Compound  Symmetry  Theory  Result
Bi2FePdO6  P21/c  r2SCAN+U  mh* along a 0.73 m₀; hole effective mass along [010] 0.90 m₀; out-of-plane hole effective mass (⊥ ab) 33 m₀
RbCa2NpO6  R3  DFT-r2SCAN  effective mass of holes in the a–b plane 9.1 m₀; effective hole mass along the crystallographic c axis 7.5 m₀
HgB2F6  C2/c  r2SCAN+rVV10  effective hole mass along the crystallographic c axis 4.4 m₀; hole effective mass along [010] 11 m₀; mh* normal to the bc plane 24 m₀
SrMg2Al2N4  Cm  DFT-r2SCAN  hole effective mass at 8° from the a* axis 0.98 m₀; mh at 8° to [001] 1.3 m₀; hole effective mass along [010] 1.9 m₀
Cs2CdBr2Cl2  I4/mmm  r2SCAN+rVV10  effective mass of holes in the a–b plane 2.8 m₀; effective hole mass along the crystallographic c axis 11 m₀
Cs2KGa9  I-4m2  DFT-r2SCAN  effective mass of holes in the a–b plane 0.17 m₀; effective hole mass along the crystallographic c axis 0.95 m₀
EuMoO4Cl  P-1  DFT-r2SCAN  effective hole mass along the crystallographic c axis 1.3 m₀; hole effective mass at 13 degrees from the crystallographic a direction 47 m₀
Tl2Bi2USe6  C2/m  r2SCAN+rVV10  hole effective mass at 18 degrees from the crystallographic a direction 2.3 m₀; mh* (18° from c*) 15 m₀; hole effective mass along [010] 22 m₀